First-principles data

formula & symmetry & functional & E_coh/V (DMC) [eV/Å³] \\
\hline
orthorhombic magnesium tetraboride & Pnma, No. 62 & derived from r2SCAN and from diffusion Monte Carlo on cohesion (with LDA's fixed nodes) & 0.591 \\
Al5O6(BO3) & Cmc21 & derived from r2SCAN and from diffusion Monte Carlo on cohesion (with LDA's fixed nodes) & 0.595 \\
clinokurchatovite MgCaB₂O₅ & - & derived from r2SCAN and from diffusion Monte Carlo on cohesion (with LDA's fixed nodes) & 0.618 \\